Simulation summary

r2SCAN gives Bi$_3$Ba$_6$N$_2$ (space group I4/mmm) (-1% uniaxial strain parallel to [110]) an average DOS within approximately ±0.4 eV of the Fermi level of 1.184 states/eV per atom, a strain energy of 0.417 meV atom⁻¹ and a uniaxial stress σ (positive in tension) of -0.426 GPa. HSE06 predicts that VZnHgGa (space group Pmma) has an average DOS within approximately ±0.4 eV of the Fermi level of 0.256 states/eV per atom. PBEsol gives BiLa$_4$S$_7$ (space group P$\bar{4}$m2) (at p = 1 GPa) an average DOS within approximately ±0.4 eV of the Fermi level of 0.218 states/eV per atom. vdW-DF2 predicts that Sn$_4$Au$_3$Ni$_5$Zr$_4$ (space group P$\bar{4}$3m) (remark: doubtful) has an average DOS within approximately ±0.4 eV of the Fermi level of 0.483 states/eV per atom. PBEsol gives Hf$_7$TaN$_4$ (space group P3m1) an average DOS within approximately ±0.4 eV of the Fermi level of 0.594 states/eV per atom. rMS-RPBEl gives GaCd$_3$In$_4$Zr$_8$ (space group I4/mmm) (-1.5% uniaxial strain parallel to [001]) an average DOS within approximately ±0.4 eV of the Fermi level of 0.714 states/eV per atom. rev-vdW-DF2 gives Zr4S5Se2Te (space group P3m1) an average DOS within approximately ±0.4 eV of the Fermi level of 0.484 states/eV per atom. PBEsol predicts that AgMg$_3$Ca$_4$Sr$_4$ (space group P1) (at p = 4 GPa) (remark: doubtful: the cells may differ in a second way, such as a distortion that only some of them made, so their differences needn't come from the stated change) has an average DOS within approximately ±0.4 eV of the Fermi level of 0.931 states/eV per atom.